TaNb2VN4 [Pmm2] was studied in TM, where its formation energy per atom equals -1.24 eV atom⁻¹. Within mBJ, NaLi3B2F10 [C2/m] (+1% biaxial strain in the (001) plane) is found to have a calculated band-gap energy of 12.24 eV.